Simulation summary

V_Al near the SiO₂/Al₀.₂₅Ga₀.₇₅N interface on the polar faces of Al₀.₂₅Ga₀.₇₅N, at 5.8 Å into Al₀.₂₅Ga₀.₇₅N off interface 1, the Al₀.₂₅Ga₀.₇₅N (0001) metal-polar face bordering SiO₂, with bonds to 4 N
functional: HSE
remark: one site in one model; the defect moves or rebonds away from this site
net spin magnetic moment in charge state +3: 0.00 μB
R_min(N-N) across the vacancy (charge +3): 1.26 Å